First-principles data

Formula, Space group, Theory, net magnetic moment μ [μB/atom]
MgScNb3VN6, P6322, DFT (PBEsol), 0.09
Lu2MnO3(CN2), P-6m2, r2SCAN+rVV10, 0.00